* wurtzite GaN, N_{i}–Mn_{Ga} complex, charge +1, spin 2, about Cs symmetry, nucleus: Ga with 4 N at 1.94 to 1.96 Å, 3.17 Å from the atom with the most spin, mean of 2 alike: HSE06 (remark: a state with opposed spins is lower; not HSE06's ground state) ⁶⁹Ga quadrupole coupling constant 6.95 MHz, η_EFG 0.22, Voronoi spin population of the atom 0.009 electrons, s-orbital spin population in the atom's PAW sphere 0.003 electrons, N_p↑ − N_p↓ in the atom's PAW sphere 0.006 electrons, d-projected spin magnetization within the atom's PAW sphere 0.001 electrons